A sheet of ZrBrCl in R3m (3 layers) was studied in HSE06+D3(BJ) (remark: doubtful), where its ionization energy equals 4.4 eV.

A 2D slab of rhombohedral SrTl$_{2}$O$_{2}$ in R$\bar{3}$m (2 layers thick) was studied in r2SCAN+D3(BJ), where its theoretical band gap equals 2.4 eV.

Within r2SCAN+D3(BJ), HfZr2S6 in P-31m is found to have a volume of 23 Å³/atom.

Within DFT (r2SCAN), a neutral zirconium monovacancy (VZr) (site 1 of 4) in tetragonal Zr$_{8}$C$_{4}$O in P$\bar{4}$m2 (vs. pure elements, 26 atoms/cell) is found to have a formation energy of 4.4 eV.

Within PET-OMat-S (machine-learned potential), monoclinic ZrTiSb$_{2}$ in P2$_{1}$ (remark: without LO-TO splitting) is found to have a highest zone-center phonon frequency of 224 cm-1.

Within optPBE-vdW, monoclinic ZrMoHfTaC$_{2}$N$_{2}$ in C2/m (remark: doubtful: it includes the strain energy of another functional's geometry) is found to have an energy of mixing from Zr2HfTaC2N2 and Mo2HfTaC2N2 in the C2/m structure of -38.88 meV/atom.

MnTiVSe4 in P1 was studied in HISS, where its theoretical widest gap near the Fermi level equals 1.284 eV, its theoretical gap between filled and empty levels equals 1.284 eV and its largest spin moment on one atom equals 4.589 μB.

The (110) surface of Pb2SeTe in Pmn21 (12.6 Å film) was studied in MS2 (remark: doubtful: it includes the strain energy of another functional's geometry), where its surface energy equals 0.4 J/m2.